Calculated properties

crystal	symmetry	case	method	remark	result	measured
tetragonal Pt4AuCu	P4/mmm, no. 123	(110) surface plane, 9.8 Å slab	AM05	doubtful: it includes the strain energy of another functional's geometry	surface formation energy 2.17 J/m^2	-
trigonal ordered In0.5Ga0.5S0.375Se0.625	P3m1, no. 156	neutral missing Se atom (site 1 of 5), 48-atom host supercell, chemical potentials taken from the elemental phases	N12	doubtful: it includes the strain energy of another functional's geometry	formation enthalpy 1.62 eV	-
tetragonal ordered Cd0.2Hg0.4Zn0.4Te	I-4m2, no. 119	(100) surface plane, 6.7 Å slab	HSE06 hybrid DFT	-	ionization potential 5.44 eV	-
orthorhombic LaScPtNiZn4	Amm2, no. 38	-	mBEEF	doubtful: it includes the strain energy of another functional's geometry	energy of mixing ΔE_mix (reference states: La2PtNiZn4 and Sc2PtNiZn4, both in space group Amm2) 39.28 meV per atom	-
ilmenite-type MgGeO3	R-3	Pt substituting for Mg, 1 in 8	WC	doubtful: it includes the strain energy of another functional's geometry	substitutional energy 7.80 eV	-
cubic PuRh3	Pm-3m, no. 221	-	LDA (VWN)	-	density of states within about 0.2 eV of the Fermi energy 4.485 states/eV per atom; mean Fermi velocity ⟨vF⟩ 0.948 10⁵ m/s	-
tetragonal Co3Pt2Al	P4/mmm, no. 123	(110) surface plane, 7.6 Å slab	GGA-PBEsol	-	theoretical bandgap 0.00 eV	-
hexagonal UHg2	P6/mmm, no. 191	(11-20) surface plane, 12.7 Å slab	DFT-LDA	doubtful: it includes the strain energy of another functional's geometry	surface formation energy 1.21 J/m^2	-
Hf3ZrMn2GaSb2	Amm2	-	HSE06 hybrid DFT	not the ground state	cell volume per atom 21.4 Å³/atom	-
trigonal Ba7Sr4Ca	P-3m1, no. 164	(10-10) surface plane, 17.5 Å slab	BEEF-vdW	-	work function Φ 2.54 eV	-
monoclinic ordered Cd0.5Zn0.5S0.8Se0.2	Cm, no. 8	neutral missing Zn atom (site 2 of 5), calculated in a cell of 40 atoms	SOGGA	doubtful: the moment doesn't fit the electron count, so bands are partly filled on this k-mesh	total magnetization of the cell 0.894 μ_B; highest spin moment of any atom 0.188 μ_B	-
monoclinic Fe8Ir	C2/m, no. 12	-	GGA-PBEsol	-	net spin moment 2.13 μ_B/atom	-
rhombohedral LiVSe2	R3m, no. 160	-	GGA-PBEsol	-	Debye characteristic temperature from elastic data 386.4 K	-
tetragonal SrY2Sn9	P4/mmm, no. 123	Al incorporated on the Sn sublattice (site 1 of 4), 1 out of 18	r2SCAN+SOC	-	density of states within about 0.4 eV of the Fermi energy 0.439 states/eV per atom	-
cubic BaWO3	Pm-3m, no. 221	-	GGA-PBEsol	-	cell volume per atom 13.1 Å³/atom	-
ZrPd6Zn	P4/mmm	neutral Pd vacancy (site 2 of 2), 32-atom cell, from the pure elements	r2SCAN meta-GGA	-	formation enthalpy 1.69 eV	-
tetragonal Ti3CrRu4	P4/mmm, no. 123	neutral missing Ti atom (14-fold site), calculated in a cell of 32 atoms	GGA-PBEsol	-	average displacement of first-nearest-neighbor atoms away from the defect site -0.025 Å; greatest distance moved by any host atom 0.102 Å	-
tetragonal InGa5As6	P-4m2, no. 115	neutral missing Ga atom (site 2 of 3), calculated in a cell of 24 atoms	rev-vdW-DF2	-	theoretical energy separation between the highest filled and lowest empty states 0.000 eV	-
trigonal LiRhSe2	P-3m1, no. 164	(10-10) surface plane, 6.5 Å slab	PBEsol+DMFT	-	highest long-lived on-site d-electron moment in the paramagnetic (PM) phase 0.046 μ_B; largest instantaneous d-shell magnetic moment 1.194 μ_B	-
TiAl3-type VPt3	-	Cd incorporated on the vanadium sublattice, 1 out of 8	r2SCAN meta-GGA	doubtful	density of states within about 0.4 eV of the Fermi energy 0.880 states/eV per atom; spin polarization near EF 23.62 %; total magnetization of the cell 5.758 μ_B; highest spin moment of any atom 1.449 μ_B	-
MoPtNi2	I-4m2	(100) surface, 7.3 Å film	EAM (force field)	-	surface formation energy 2.14 J/m^2	-
monoclinic Y3Sc2In3N8	C2/m, no. 12	neutral missing Y atom (site 1 of 2), calculated in a cell of 32 atoms	r2SCAN meta-GGA	doubtful: the moment doesn't fit the electron count, so bands are partly filled on this k-mesh	total magnetization of the cell 2.876 μ_B; highest spin moment of any atom 0.496 μ_B	-
rhombohedral MgSc2Pd4Sn	R-3m, no. 166	(11-20) surface plane, 11.4 Å slab	r2SCAN meta-GGA	-	density of states within about 0.2 eV of the Fermi energy 0.471 states/eV per atom	-
tetragonal SrNi2Si2N	I4/mmm, no. 139	Ba incorporated on the Sr sublattice, 1 out of 5	vdW-DF	-	density of states within about 0.4 eV of the Fermi energy 0.370 states/eV per atom	-
trigonal SrCa2As2	P-3m1, no. 164	Bi incorporated on the Ca sublattice, 1 out of 12	GGA-PBEsol	-	substitutional energy 2.28 eV	-
shcherbinaite (V2O5)	-	(100) surface plane, 3.5 Å slab	HSE06 hybrid DFT	-	ionization potential 9.15 eV	-
cubic CmO2	Fm-3m, no. 225	(311) surface plane, 9.7 Å slab	PBEsol+SOC	-	net spin moment 1.86 μ_B/atom	-
tetragonal CdSe	P42/mnm, no. 136	-	GGA-PBEsol	-	theoretical direct gap Eg,dir 0.657 eV	CdSe (hexagonal, P63mc): band gap 1.75 eV
trigonal ordered InP0.75As0.25	P3m1, no. 156	(11-20) surface plane, 8.4 Å slab	r2SCAN+D3(BJ)-ATM	-	ionization potential 5.53 eV	-
W7Ag	Cmmm	(100) surface, 4.7 Å film	r2SCAN meta-GGA	-	density of states within about 0.2 eV of the Fermi energy 0.689 states/eV per atom	-
rhombohedral Y4TeSe2	R-3m, no. 166	P incorporated on the Se sublattice, 12.5% P doping	r2SCAN+D3(BJ)-ATM	-	density of states within about 0.4 eV of the Fermi energy 0.561 states/eV per atom	-
keithconnite (Pd20Te7)	-	Cu incorporated on the Pd sublattice (site 3 of 4), 1 out of 20	r2SCAN meta-GGA	-	density of states within about 0.4 eV of the Fermi energy 0.425 states/eV per atom	-